## bixbyite In2O3, C_i, 1×10²⁰ cm⁻³ of defects in the +4 charge state, neglecting phonon-carrier scattering
PBEsol (partly with r2SCAN force constants) + T-matrix and Boltzmann transport results
remark: the same calculation in r2SCAN missed its lab check on dopants that give free carriers; the defect's scattering is probably a little low
average defect scattering rate of 0.5 THz phonons from the force-constant difference alone: 0.42 ns⁻¹
average defect scattering rate of 1 THz phonons from the force-constant difference alone: 7.9 ns⁻¹
average defect scattering rate of 1.5 THz phonons from the force-constant difference alone: 55 ns⁻¹
average defect scattering rate of 2 THz phonons from the force-constant difference alone: 170 ns⁻¹
average defect scattering rate of 3 THz phonons from the force-constant difference alone: 160 ns⁻¹
average defect scattering rate of 4 THz phonons from the force-constant difference alone: 140 ns⁻¹

## α-Al2O3 in R-3c, rhombohedral, Ta_Al, neutral charge state, spin moment 2 μB, defect density 1×10²⁰ cm⁻³
HSE06 (partly with r2SCAN force constants) + T-matrix and Boltzmann transport results
remark: the same calculation in r2SCAN missed its lab check; leaves out scattering by the defect's spin or reorientation; the force constants are rough
average defect scattering rate of 2 THz phonons from the force-constant difference alone: 1.2 ns⁻¹
average defect scattering rate of 3 THz phonons from the force-constant difference alone: 6.9 ns⁻¹
average defect scattering rate of 4 THz phonons from the force-constant difference alone: 25 ns⁻¹
average defect scattering rate of 6 THz phonons from the force-constant difference alone: 100 ns⁻¹
average defect scattering rate of 8 THz phonons from the force-constant difference alone: 120 ns⁻¹
average defect scattering rate of 12 THz phonons from the force-constant difference alone: 140 ns⁻¹

## zincblende InAs, W_In, defect conc. 1E20/cm3, q = +1, 2 unpaired e⁻, excl. free-carrier scattering
PBEsol (partly with r2SCAN force constants) + T-matrix and Boltzmann transport results
remark: the same calculation in r2SCAN missed its lab check on dopants that give free carriers; the defect's scattering is probably a little low; leaves out scattering by the defect's spin or reorientation; the host's gap nearly or wholly closes in this functional
average defect scattering rate of 0.5 THz phonons from the force-constant difference alone: 0.060 ns⁻¹
average defect scattering rate of 1 THz phonons from the force-constant difference alone: 4.7 ns⁻¹
average defect scattering rate of 1.5 THz phonons from the force-constant difference alone: 42 ns⁻¹
average defect scattering rate of 2 THz phonons from the force-constant difference alone: 54 ns⁻¹

## cubic InP in F-43m, cubic, C_i, 1×10²⁰ cm⁻³ of defects in the +2 charge state, neglecting phonon-carrier scattering
r2SCAN + T-matrix and Boltzmann transport results
remark: this method missed its lab check on dopants that give free carriers; the defect's scattering is probably a little low
average defect scattering rate of 0.5 THz phonons from the force-constant difference alone: 0.46 ns⁻¹
average defect scattering rate of 1 THz phonons from the force-constant difference alone: 52 ns⁻¹
average defect scattering rate of 1.5 THz phonons from the force-constant difference alone: 89 ns⁻¹
average defect scattering rate of 2 THz phonons from the force-constant difference alone: 67 ns⁻¹
average defect scattering rate of 3 THz phonons from the force-constant difference alone: 74 ns⁻¹